Simulation summary

[RPBE] unsaturated bond on a Ga atom bonded to three N atoms, close to the interface of SiO2 on the polar faces of Al0.25Ga0.75N, 0.6 Å into the Al0.25Ga0.75N from interface 1, the metal face, (0001), of Al0.25Ga0.75N against SiO2, total charge 0, reaction: among the atoms of Ga-Cl + H2O, a step that breaks Al-Cl and forms Al-O (remark: one path at one site in one model; may include a change elsewhere in the stack; not checked against measurements): final-state energy relative to the isolated neutral passivated site and gas-phase H2O = -0.51 eV